DFT results

* tetragonal Cs2CaCl4 (I4/mmm, #139): HSE06 computed least direct gap 6.53 eV
* tetragonal K2Pd3Ge3 (P4/nmm, #129): r²SCAN+rVV10 net magnetic moment 0.0 μB per atom
* Bi11PtTa3MoO28 (P1): r2SCAN formation energy -1.8 eV per atom
* tetragonal HfCoGa5 (P4/mmm, #123): r2SCAN density 8.88 g/cm³, energy above competing phases -20 meV/atom, cohesive energy 3.96 eV/atom, states at Fermi level 0.32 per eV per atom
* KNa2Te (R3m): r²SCAN+rVV10 bulk modulus 11 GPa
* TiNbN2 (P63/mmc): r2SCAN (remark: the magnetic order is undecided) largest atomic moment 0.11 μB, magnetisation 0.05 T, size of the spin polarisation at Fermi level 2 %, lead of parallel spins over the best other order 0.8 meV per magnetic atom
* trigonal CdSi20As2 (P-3m1, #164): r2SCAN formation energy 0.0 eV per atom
* triclinic Hg4Ti6Ta4O25 (P-1, #2): r²SCAN+U (remark: the crystal is unstable) energy to give off O2 1.29 eV per molecule
* monoclinic In16Se7S16F (Pm, #6): HSEsol formation energy -0.7 eV per atom
* orthorhombic RbTiTaO5 (Pnma, #62): HSE06 computed band gap 5.1 eV
* triclinic LiBiIn4Al4F30 (P-1, #2): HSE06 computed band gap 4.0 eV
* tetragonal Ba4Y2O5 (P4/mmm, #123): r²SCAN+rVV10 volume 27 Å³ per atom
* tetragonal Ca4ScSn3 (I4/mcm, #140), (100) facet: r2SCAN surface energy 0.9 J/m²
* Li6MgO4 (Cmcm): r2SCAN formation energy -2.1 eV per atom
* RbNb3O7(O2) (C2/m), (100) surface: r2SCAN semilocal ionisation energy 4.72 eV, semilocal electron affinity 2.18 eV
* HoGeTe3 (R-3): r²SCAN+rVV10 formation energy -0.9 eV per atom
* monoclinic Ti8Al2Pb3N4 (Pm, #6): r2SCAN volume 15 Å³ per atom
* LiPd2Sn (Fm-3m), (111) surface: r2SCAN surface energy 1.0 J/m²
* tetragonal MgFe2Ir4Al (P4/mmm, #123), (112) facet: r2SCAN surface energy 2.4 J/m²
* trigonal Zr18SnC17 (P-31m, #162): r2SCAN density 6.65 g/cm³, cohesive energy 7.39 eV/atom, states at Fermi level 0.167 per eV per atom
* Mg5In4Ga2O8(PO4)4 (C2/m), Si on Ga's site: the study of a defect in DD-RSH-CAM (in r²SCAN+rVV10's lattice) defect's donor level by DD-RSH-CAM, below the conduction-band bottom 0.62 eV, defect's acceptor level by DD-RSH-CAM, above the valence-band top 6.58 eV, defect's deepest level by DD-RSH-CAM, from the nearer band edge 0.62 eV
* monoclinic Rb2Ir3O8 (C2/m, #12): r2SCAN bulk modulus 73 GPa
* VRe2C2 (P63/mmc): r2SCAN volume 11 Å³ per atom
* cubic Sc12Ti12Ta8C31 (Pm-3m, #221): r2SCAN volume 11 Å³ per atom